First-principles data

* bare W(110) slab, reaction [C6H5O]* + Hf(NMe2)4 → NMe2* + [C6H5O]Hf(NMe2)3* (Hf(NMe2)4 = tetrakis(dimethylamido)hafnium) at a full inhibitor layer of phenol (bound by phenol → C6H5O* + ½ H2; 2.7 per nm²), 1.48 nm² cell: rev-vdW-DF2//r2SCAN+rVV10 (remark: not checked against measurements; an unconfirmed saddle) transition-state energy (relative to the separated reactants) 0.58 eV, activation barrier (from the adsorbed state) 1.44 eV
* a-HfO2 slab with 6.7 surface OH per nm², reaction Hf(NMe2)4 → HfC8H24N4(H)* (in which the surface's O-H bond parts, with what it took from the surface in brackets; Hf(NMe2)4 = tetrakis(dimethylamido)hafnium) at a full inhibitor layer of (dimethylamino)dimethyl(3,3,3-trifluoropropyl)silane (bound by SiMe2(C2H4CF3)(NMe2) + H* → SiC5H10F3* + C2H7N; 1.7 per nm²), 1.19 nm² cell: rev-vdW-DF2//r2SCAN+rVV10 (remark: not checked against measurements; one patch of a glass that a learned potential made) transition-state energy (relative to the separated reactants) 0.03 eV, activation barrier (from the adsorbed state) 0.69 eV